Computed values

With RPBE ΔSCF on r2SCAN+rVV10 geometries, we obtain for a surface Si atom (bonded to Si and 4 Ti, and to Si of the adsorbate; level with the adsorbate-free surface's top heavy atom; one of 2 alike) beside reacted SiH2Cl2 (split into SiH2 (on Si and Ti) and 2 × Cl (on Ti)) on bare C54-TiSi2(001) (coverage 0.64 per nm²) (remark: its lab check passed, but had no case like this; the thin slab distorts; the surface is metastable, as it has a lower form; other products may be lower) a Si 2p3/2 binding energy (referenced to the Fermi level, calibrated to one measured line) of 99.25 eV and a ΔBE(Si 2p3/2) vs. the substrate peak of 0.17 eV.
With HSE06 ΔSCF on r2SCAN+rVV10 geometries, we obtain for a surface Si atom (bonded to 3 Si, and to Ti of the adsorbate; 0.1 Å below the adsorbate-free surface's top heavy atom; one of 2 alike) beside intact adsorbed Ti(OMe)4 on bare Si(100), with buckled dimers (p(2×2)) (coverage 0.85 per nm²) (remark: its lab check passed, but had no case like this) a binding energy E_b of the silicon 2p3/2 level with respect to the vacuum level of the surface without adsorbates (calibrated to one measured line) of 103.70 eV and a ΔBE(Si 2p3/2) vs. the substrate peak of -0.59 eV.
Calculations on a Si atom (in C2H9N2Si; bonded to N and 2 C, and to O of the surface) of the adsorbed product of the step O-SiMe2(NMe2)* + N2H4 → O-SiMe2(NHNH2)* + HNMe2 (earlier: SiMe2(NMe2)2 binds at O-H and loses NMe2 as HNMe2) on α-cristobalite SiO2(101) with 4.9 Q³ silanols/nm² (coverage = 0.61/nm2) with HSE06 ΔSCF on r2SCAN+rVV10 geometries (remark: its lab check passed, but had no case like this; the product may have lower forms) yield a binding energy E_b of the silicon 2p3/2 level with respect to the vacuum level of the surface without adsorbates (calibrated to one measured line) of 106.98 eV and a ΔBE(Si 2p3/2) vs. the substrate peak of -1.71 eV.
With PBEsol ΔSCF on r2SCAN+rVV10 geometries, we obtain for a Si atom (in SiH; bonded to H, and to 3 Ir of the surface) of reacted SiH2 (split into SiH (on Ir) and H (on Ir)) on bare Ir(111) surface (coverage = 0.98/nm2) (remark: its lab check passed, but had no case like this; other products may be lower) a Si 2p3/2 binding energy (referenced to the Fermi level, calibrated to one measured line) of 99.60 eV.
Calculations on a surface Si atom (bonded to 4 Ni and Si, and to Zn of the adsorbate; 0.2 Å above the adsorbate-free surface's top heavy atom; one of 2 alike) beside reacted ZnEt2 (split into C2H5Zn (on Ni and Si) and C2H5 (on Si)) on bare NiSi(010), in the setting Pnma, whose b is the shortest axis (coverage 0.44 per nm²) with RPBE ΔSCF on r2SCAN+rVV10 geometries (remark: its lab check passed, but had no case like this; the thin slab distorts; the surface is metastable, as it has a lower form; other products may be lower) yield a Si 2p3/2 binding energy (referenced to the Fermi level, calibrated to one measured line) of 98.97 eV and a ΔBE(Si 2p3/2) vs. the substrate peak of -0.70 eV.
Calculations on a Si atom (in C3H9Si; bonded to 3 C, and to O of the surface) of the adsorbed product of the step SiMe3(NMe2) → SiMe3* + NMe2* on clean In2O3(111) (bixbyite, space group Ia-3) (coverage = 0.56/nm2) with r2SCAN ΔSCF on r2SCAN+rVV10 geometries (remark: its lab check passed, but had no case like this; the product may have lower forms) yield a binding energy E_b of the silicon 2p3/2 level with respect to the vacuum level of the surface without adsorbates (calibrated to one measured line) of 105.89 eV.
Calculations on a surface Si atom (bonded to 3 N, and to O of the adsorbate; 2.3 Å below the adsorbate-free surface's top heavy atom) beside reacted O2 (split into O (on N) and O (on Si)) on amorphous Si3N4 surface with 4.3 NH2 and 4.3 NH groups per nm² (coverage = 0.86/nm2) with r2SCAN ΔSCF on r2SCAN+rVV10 geometries (remark: its lab check passed, but had no case like this; one small patch, and a learned potential made the glass; the surface is metastable, as it has a lower form; other products may be lower) yield a binding energy E_b of the silicon 2p3/2 level with respect to the vacuum level of the surface without adsorbates (calibrated to one measured line) of 105.12 eV, a ΔBE(Si 2p3/2) vs. the substrate peak of -0.11 eV, an initial-state contribution to the Si 2p3/2 core-level shift relative to the substrate peak of -0.26 eV and a Si 2p3/2 XPS shift due to final-state effects, measured from the substrate's own peak of 0.15 eV.
Calculations on a surface Si atom (bonded to 3 Co and 2 Si, and to C of the adsorbate; 1.4 Å below the adsorbate-free surface's top heavy atom) beside reacted CF (split into C (on Si) and F (on Si)) on bare CoSi2(111), ending in a Si-Co-Si trilayer (coverage 0.91 per nm²) with r2SCAN ΔSCF on r2SCAN+rVV10 geometries (remark: its lab check passed, but had no case like this; other products may be lower) yield a Si 2p3/2 binding energy (referenced to the Fermi level, calibrated to one measured line) of 99.63 eV, a ΔBE(Si 2p3/2) vs. the substrate peak of 0.24 eV, an initial-state contribution to the Si 2p3/2 core-level shift relative to the substrate peak of 0.18 eV and a Si 2p3/2 XPS shift due to final-state effects, measured from the substrate's own peak of 0.06 eV.
Calculations on a surface Si atom (bonded to Si and 2 Ge; 0.9 Å below the surface's top heavy atom; one of 2 alike) of clean Si0.5Ge0.5(100)-p(2×2) with buckled dimers with HSE06 ΔSCF on r2SCAN+rVV10 geometries (remark: one random arrangement of the alloy; less sure, as electrons probably drifted into a level that the hole pulls down) yield a Si 2p3/2 core ionization energy (vacuum-level reference, calibrated using one measured peak) of 104.47 eV and a ΔBE(Si 2p3/2) vs. the substrate peak of 0.24 eV.
With r2SCAN ΔSCF on r2SCAN+rVV10 geometries, we obtain for a Si atom (bonded to 3 C and Cl) of intact adsorbed SiMe3Cl on fluorinated monoclinic HfO2(-111) surface (18.3 F/nm²) (coverage = 0.76/nm2) (remark: its lab check passed, but had no case like this; the surface is metastable, as it has a lower form; a bond of the surface opens) a binding energy E_b of the silicon 2p3/2 level with respect to the vacuum level of the surface without adsorbates (calibrated to one measured line) of 108.08 eV.
With RPBE ΔSCF on r2SCAN+rVV10 geometries, we obtain for a Si atom (in C2H6Si; bonded to 2 C, and to 3 Mo of the surface) of the adsorbed product of the step SiMe3* → SiMe2* + Me* (earlier: SiMe3(NMe2) dissociates at its bond to NMe2) on bare Mo(110) surface (coverage = 0.89/nm2) (remark: its lab check passed, but had no case like this; the product may have lower forms) a Si 2p3/2 binding energy (referenced to the Fermi level, calibrated to one measured line) of 99.29 eV.
With HSE06 ΔSCF on r2SCAN+rVV10 geometries, we obtain for a Si atom (in C3H9Si; bonded to 3 C, and to O of the surface) of the adsorbed product of the step O-H* + SiMe3Cl → O-SiMe3* + HCl on hydroxylated α-Al2O3(0001) slab carrying 15.3 bridging OH groups per square nanometer of surface (coverage = 0.73/nm2) (remark: its lab check passed, but had no case like this; the product may have lower forms) a binding energy E_b of the silicon 2p3/2 level with respect to the vacuum level of the surface without adsorbates (calibrated to one measured line) of 104.93 eV.
With r2SCAN ΔSCF on r2SCAN+rVV10 geometries, we obtain for a Si atom (bonded to N and 3 C) of intact adsorbed SiMe3(NMe2) on O-precovered Ru(0001) (0.25 ML, hcp sites, 2×2) (coverage = 0.99/nm2) (remark: its lab check passed, but had no case like this; the hole is probably overscreened in this small cell) a Si 2p3/2 binding energy (referenced to the Fermi level, calibrated to one measured line) of 100.66 eV.